r2SCAN+rVV10 run on hydrogen-terminated germanium (111) with one Ge-H bond per top-layer atom, etch step (*Ge)SiH3 + HCl(g) → *GeH + SiH3Cl(g) (HCl breaking the last Si-Ge back bond), cell area 1.25 nm² (remark: its k-points omit Γ, so the gap may be too wide) finished: lowest unoccupied level of the slab (after the step, with any gaseous product gone, relative to vacuum) = -3.20 eV
HSE06-D3(BJ)//r2SCAN+rVV10 run on hydroxylated α-cristobalite SiO2(101) (single silanols, 4.9 OH/nm²), reaction O-InMe2* + N2O → O-InMe(OMe)* + N2 (oxidant's insertion; following O-H* + InMe3 → O-InMe2* + CH4; the grafted In is bonded to one O and one OH of the surface), cell area 1.63 nm² finished: lowest unoccupied level of the slab (after the step, with any gaseous product gone, relative to vacuum) = -1.34 eV
HSE06-D3(BJ)//r2SCAN+rVV10 run on AlN(10-10) with every surface Al capped by one NH2 and every surface N by one H, reaction N-AlMeCl* + NH2 → N-AlMe(NH2)* + Cl (ligand's substitution by a radical; following N-H* + AlMe2Cl → N-AlMeCl* + CH4; the grafted Al is bonded to one N and one NH2 of the surface), cell area 0.93 nm² finished: lowest unoccupied level of the slab (after the step, with any gaseous product gone, relative to vacuum) = -1.09 eV
HSE06-D3(BJ)//r2SCAN+rVV10 run on hydrogen-terminated silicon (111) with one Si-H bond per top-layer atom, etch step (*Si)3Si• + C2F6(g) → (*Si)3SiF + CF3(CF2)(g) (the dangling bond taking F from C2F6), cell area 1.15 nm² (remark: its k-points omit Γ, so the gap may be too wide) finished: lowest unoccupied level of the slab (after the step, with any gaseous product gone, relative to vacuum) = -3.66 eV